DFT results

PBEsol run on InGa3N2As2 (R3m) finished: lowest optical phonon at the zone centre (negative if imaginary) = 28.79 cm⁻¹
PBEsol+D3(BJ) run on TiBaLi₂O₄ (I4̄2m, tetragonal) finished: lowest optical phonon at the zone centre (negative if imaginary) = 147.8 cm⁻¹, mean electronic relative permittivity = 3.845, long-wavelength refractive index (mean over directions) = 1.961, birefringence (extraordinary less ordinary index) = 0.043